Simulation summary

r²SCAN gives CaAgRuF6 [P4_2nm] (remark: has imaginary modes; without LO-TO splitting) a highest Γ-point phonon frequency of 545 cm⁻¹.
r2SCAN+U gives SrVSi2O6 [C2/c] (at 600 K) a median mean free path of heat-carrying phonons of 9.2 nm, a median group speed of heat-conducting phonon modes of 3.2 km/s and a κ-weighted median phonon relaxation time of 3.0 ps.